Calculated properties

Within PET-OMat-S (machine-learned potential), CaGa$_{2}$ [#194] (+2% biaxial strain in the (0001) plane, other dimensions held) is found to have a lowest optical phonon at the zone centre (negative if imaginary) of 97.64 cm⁻¹.
Ge$_{4}$Ni$_{2}$PdRu [#6] (+1.5% biaxial strain in the (001) plane, other dimensions held) was studied in r2SCAN, where its mean distance to the nearest neighbour equals 2.423 Å, its shortest distance from Ge to its first shell of neighbours equals 2.382 Å and its longest distance from Ge to its first shell of neighbours equals 2.930 Å.
Within HSE06, rock-salt SnTe [Fm-3m] (at 3 GPa) (remark: doubtful: the step to a band edge, which was taken from another method's bands, may not hold here) is found to have a calculated band gap of 0.00 eV. Experiment gives SnTe (Fm-3m) at ambient pressure a band gap of 0.3 eV (0 K).
W2TaSi6 [Fmmm] was studied in SevenNet-0 (machine-learned potential), where its formation energy equals -0.40 eV per atom.
F$_{8}$Li$_{2}$Mg$_{3}$ [#166] (on the lattice of Li2Mn3F8) was studied in rev-vdW-DF2, where its mean distance to the nearest neighbour equals 1.999 Å and its mean distance from the Mg site to its 6 nearest neighbours equals 2.045 Å.
Within MS2, C$_{3}$NbTaV [#156] is found to have a density of states within about 0.2 eV of the Fermi level of 0.382 states/eV per atom.
Within PBEsol, Hf$_{3}$Pt [#194] (at 2.5 GPa) is found to have a volume of 18.8 Å³ per atom.
Within rigid-ion Morse (force field), O$_{6}$Si$_{2}$Sn [#21] (at 2.5 GPa) is found to have a volume of 16.4 Å³ per atom.
Te$_{8}$TiW [#89] was studied in SCAN, where its calculated band gap equals 0.00 eV.
CMoNNb [#5] (-3% biaxial strain in the (001) plane) was studied in SevenNet-0 (machine-learned potential), where its energy relative to the unstrained cell equals 27.59 meV/atom and its mean in-plane stress, positive in tension equals -13.81 GPa.
Within PBE, IrO$_{6}$Pb$_{2}$Sr [#225] (at 12 GPa) is found to have a density of states within about 0.2 eV of the Fermi level of 0.535 states/eV per atom.
Mo$_{3}$S$_{8}$Ta [#44] (+3% biaxial strain in the (010) plane) was studied in GFN1-xTB (tight binding) (remark: doubtful: it relaxed to a cell whose proportions differ from the given one's by over 8%), where its density of states within about 0.4 eV of the Fermi level equals 0.370 states/eV per atom, its energy relative to the unstrained cell equals 18.34 meV/atom and its mean in-plane stress, positive in tension equals 5.159 GPa.
Within PBE, SnGe [I-4m2] (remark: doubtful: it includes the strain energy of another functional's geometry) is found to have a formation energy of 0.18 eV per atom.
Within PBE, AsIn$_{2}$Sb [#115] (at 1.5 GPa) is found to have a volume of 31.9 Å³ per atom.
Within TPSS, C$_{5}$Pb$_{2}$Si$_{3}$ [#160] (remark: doubtful: it includes the strain energy of another functional's geometry) is found to have a formation energy of 0.65 eV per atom.
Ge$_{2}$Sc$_{2}$Te$_{5}$ [#164] (P-3m1 order with 14% unlike pairs) was studied in rev-vdW-DF2, where its volume equals 28.6 Å³ per atom.